Calculated properties

zincblende cadmium telluride in F-43m, No. 216, Cl_{i} defect / DD-RSH-CAM / d_min(Cl–Cd), q = +1: 2.57 Å